Simulation summary

Within ωB97X-D3(BJ), gaseous RhMe(CO)4 (name: tetracarbonyl(methyl)rhodium) is found to have a zero-point energy of 1.889 eV. Within ωB97M-V//r2SCAN+rVV10, the reaction O-H* + O-Si(SiCl3)Cl2* → (O)2Si(SiCl3)Cl* + HCl (later ligand exchange; following O-H* + Si2Cl6 → O-Si(SiCl3)Cl2* + HCl; the grafted Si is bonded to one O of the surface; SiCl3 = trichlorosilyl) on OH/H-terminated Si(100)-(2×1), one of each per dimer, with all OH groups on the same side of the dimer row (1.18 nm² cell) (remark: not checked against measurements; includes a rearrangement after desorption; may be largely strain) is found to have a desorption energy of the gaseous product of -0.14 eV. Within HSE06, Ag_i migration in α-Al2O3 (space group R-3c) (path: the lowest for long-range travel, charge +2) (remark: a rival form or path lies close; the supercell may bias an open shell's anisotropy; not checked against measurements) is found to have a slope of the migration barrier with tensile biaxial strain in the (001) plane of 9 meV/%, a slope of the migration barrier with tensile strain under uniaxial stress along [100] (minimum over orientations) of -27 meV/% and a slope of the migration barrier with tensile strain under uniaxial stress along [100] (maximum over orientations) of 63 meV/%. Within transition-state theory on HSE06-D3(BJ)//r2SCAN+rVV10, the etch step (*O)3Si(OH) + HF(g) → (*O)3SiF + H2O(g) (HF replacing OH) on α-cristobalite SiO2(101) with 4.9 ≡Si-OH per nm² (one OH per surface Si bearing it) (1.63 nm² cell) (remark: r2SCAN+rVV10 missed its lab check on barriers) is found to have a log10 of the rate of crossing the barrier in s⁻¹ (from the gas at 1 Torr, per free site, 25 °C) of -8.3, a log10 of the rate of crossing the barrier in s⁻¹ (from the gas at 1 Torr, per free site, 250 °C) of -3.8, a log10 of the rate of crossing the barrier in s⁻¹ (from the gas at 1 Torr, per free site, 600 °C) of -1.3, a log10 of the rate constant of crossing the barrier in s⁻¹ (from the adsorbed state, 25 °C) of -8.2, a log10 of the rate constant of crossing the barrier in s⁻¹ (from the adsorbed state, 250 °C) of 0.7 and a log10 of the rate constant of crossing the barrier in s⁻¹ (from the adsorbed state, 600 °C) of 5.4. Zn in an interstitial position in wurtzite AlN (space group P63mc) (charge +2, no free-carrier scattering, 1e20 defects/cm³, averaged over directions) was studied in r2SCAN + T-matrix and Boltzmann transport (remark: this method missed its lab check on dopants that give free carriers; the defect's scattering is probably a little low), where its lattice thermal conductivity at 300 K (with only the defect's force-constant change, as if it had no mass) equals 174 W/(m K). the elementary step (CH3)3CNH2* + * → (CH3)3CNH* + H* on Mo(110) was studied in rev-vdW-DF2 (remark: not checked against measurements), where its reaction energy (each species adsorbed separately) equals -0.88 eV. An O atom (bonded to 2 Ga and 1 Zn; 2.83 Å from the defect) at interstitial H (charge -1; as H on metal; nearest metals In at 1.8 Å, Zn at 2.2 Å, Zn at 2.9 Å, Zn at 2.9 Å and Ga at 3.1 Å) in amorphous indium gallium zinc oxide with an atomic ratio of In:Ga:Zn = 1:3:2 was studied in LAK on r2SCAN geometries (remark: such values missed their lab check; a learned potential made the glass; usually not the lowest form at this charge; includes a lasting rearrangement of the glass), where its quadrupole coupling C_Q of ¹⁷O equals 5.00 MHz. The reaction Hf* + 4 F* + 3 H2(g) → Hf vacancy + HfH3F(g) + 3 HF(g) at a top Hf atom (originally bonded to 5 F and 1 O) on a-HfO2 surface, F surface density 6.7 nm⁻² (1.19 nm² cell) was studied in r2SCAN+rVV10 (remark: this method missed its lab check on which materials etch; one patch of a glass that a learned potential made; the surface is metastable, as it has a lower form), where its overall reaction energy per atom removed equals 11.31 eV. AbA/BcB/AbA/BaB/AbA-stacked 5-layer WSe2 (sites lettered from the bottom, anions in capitals) was studied in rev-vdW-DF2 with spin-orbit coupling (remark: not checked against measurements), where its conduction band minimum relative to the vacuum above (at 0.56 of the way from Γ to K) equals -4.090 eV, its share of the conduction band minimum on layer 1 from the bottom equals 11 %, its share of the conduction band minimum on layer 2 from the bottom equals 23 %, its share of the conduction band minimum on layer 3 from the bottom equals 40 %, its share of the conduction band minimum on layer 4 from the bottom equals 16 % and its share of the conduction band minimum on layer 5 from the bottom equals 9 %. An O atom (bonded to 3 Zn at 1.88 to 1.90 Å) in a-Ga-Zn-O (cation ratio Ga:Zn = 1:2) (defect-free, quenched sample 1) was studied in LAK on r2SCAN geometries (remark: such values missed their lab check; a learned potential made the glass), where its quadrupole coupling C_Q of ¹⁷O equals 3.65 MHz. gaseous GeCl2(NMe2)2⁺ (doublet, cation of: dichlorobis(dimethylamino)germane) was studied in ωB97X-D3(BJ), where its Hirshfeld charge on the Ge atom equals 0.53 e, its Hirshfeld charge on each Cl atom equals -0.05 e, its least positive Hirshfeld charge on one dimethylamido ligand equals 0.06 e, its most positive Hirshfeld charge on one dimethylamido ligand equals 0.51 e, its Hirshfeld spin population on the Ge atom equals 0.03 and its Hirshfeld spin population on each Cl atom equals 0.01. GaN (wurtzite), Lu content 16.7% of cation sites ((0001) film at 0% biaxial strain, one quasi-random Ga40Lu8N48 cell) was studied in r2SCAN+rVV10, where its density equals 6.966 g/cm³, its effective polar phonon frequency (perpendicular to c) equals 533 cm-1 and its effective polar phonon frequency (along c) equals 486 cm-1. An O atom (bonded to 2 Ga and 1 Zn at 1.83 to 1.95 Å) in low-density a-InGaZnO4 (ρ = 5.24 g/cm³) (defect-free, quenched sample 4) was studied in r2SCAN (remark: such values missed their lab check; a learned potential made the glass), where its quadrupole coupling C_Q of ¹⁷O equals 5.36 MHz and its field-gradient asymmetry η equals 0.23. SiCl3N(CH3)2 adsorbed on Si-terminated ZrSi2(021) (axes c < a < b) was studied in detailed balance with unit sticking on r2SCAN+rVV10//rev-vdW-DF2 (remark: the same calculation in rev-vdW-DF2 missed its lab check on binding energies), where its log10 of the desorption rate constant in s⁻¹ (200 °C) equals 10.8, its log10 of the desorption rate constant in s⁻¹ (300 °C) equals 11.9 and its log10 of the desorption rate constant in s⁻¹ (400 °C) equals 12.6. adsorbed Rh(PF3) on Rh(111) was studied in rev-vdW-DF2 (remark: some starts fell apart, so it may be short-lived), where its shortest bond from adsorbate Rh to surface Rh equals 2.51 Å, its Rh-P bond length within the adsorbate equals 2.15 Å and its longest F-P bond length within the adsorbate equals 1.59 Å. Within r2SCAN with semicore states, an O atom (bonded to 2 In and 1 Zn at 1.94 to 2.16 Å) in amorphous indium gallium zinc oxide with an atomic ratio of In:Ga:Zn = 4:2:3 (defect-free, quenched sample 1) (remark: such values missed their lab check; a learned potential made the glass; the sign means little, as η is near 1) is found to have a quadrupole coupling C_Q of ¹⁷O of 3.00 MHz. Within r2SCAN on r2SCAN+rVV10 geometries, one He atom in amorphous SiBCN with 8% H (modelled as Si28B24N54C8H10) (remark: not checked against measurements; the glass is a bond-switching model) is found to have a solution energy at the lowest site (from the free gas, negative if bound, median over 5 cells) of 0.00 eV. Within LDA, polar orthorhombic Hf0.5Zr0.5O2 (space group 29) with cation-site Mg at 3.12% and compensating O vacancies on 1.56% of the O sublattice ((111) film at -3% biaxial strain, one quasi-random Zr16Hf15MgO63 cell, lowest unconstrained path found for polarization reversal in 32 formula units) (remark: not checked against measurements; the path passes a structure below both polar states) is found to have a switching barrier of 17.7 meV per formula unit. the surface reaction CH3CH_ads → CH2CH_ads + H_ads on NiAl(110), Al/Ni termination was studied in harmonic transition-state theory on r2SCAN+rVV10//rev-vdW-DF2 (remark: the same calculation in rev-vdW-DF2 missed its lab check on barriers), where its log10 of the forward rate constant in s⁻¹ (200 °C) equals 8.2, its log10 of the forward rate constant in s⁻¹ (300 °C) equals 8.9, its log10 of the forward rate constant in s⁻¹ (400 °C) equals 9.5 and its log10 of the backward rate constant in s⁻¹ (300 °C, per site at unit coverages) equals 6.5. The 11 O atoms (those within 4 Å of the defect) at an O vacancy (charge 0; the missing O was bonded to 3 In and 1 Zn; nearest metals Zn at 1.6 Å, In at 2.0 Å, In at 2.2 Å, In at 2.4 Å and In at 3.6 Å) in amorphous indium gallium zinc oxide with an atomic ratio of In:Ga:Zn = 5:1:3 was studied in r2SCAN (remark: not checked against measurements; a learned potential made the glass; it may ionize in a larger cell), where its mean initial-state O 1s binding-energy shift (relative to the same atoms without the defect) equals 0.09 eV. Within RPBE//rev-vdW-DF2, CH3OH adsorbed on Ir(111) with an F precoverage of 13.6 nm⁻² (1.03 nm² cell) (remark: the same calculation in rev-vdW-DF2 missed its lab check on clean surfaces) is found to have an adsorption energy (negative if bound) of -0.90 eV and a change in adsorption energy from the clean surface (positive if weaker) of -0.86 eV. the gas-phase dissociative electron attachment e⁻ + iPrOH → CH3CHOH + CH3⁻ (parent molecule: isopropanol) was studied in PBE0-D3(BJ)//ωB97X-D3(BJ) (remark: not checked against measurements), where its thermochemical threshold energy at 0 K equals 3.58 eV. B2 LuAu (r2SCAN structure) was studied in r2SCAN + SOC + Boltzmann transport with a constant relaxation time (remark: the same calculation in r2SCAN missed its lab check on Hall coefficients for a constant mean free path), where its ordinary weak-field Hall coefficient at 295 K (negative if electron-like) equals 0.727 ×10⁻¹⁰ m³/C. A Ga atom (bonded to 4 O; to 5 O without the defect; 2.40 Å from the defect) at an O vacancy (charge 0; the missing O was bonded to 3 Ga; nearest metals Ga at 1.6 Å, Ga at 1.7 Å, Ga at 2.4 Å, Ga at 2.8 Å and Ga at 3.2 Å) in amorphous In-Ga-Zn oxide (In:Ga:Zn = 1:4:1) was studied in r2SCAN (remark: such values missed their lab check; a learned potential made the glass; the sign means little, as η is near 1), where its quadrupole coupling C_Q of ⁷¹Ga equals -19.7 MHz and its field-gradient asymmetry η equals 0.95.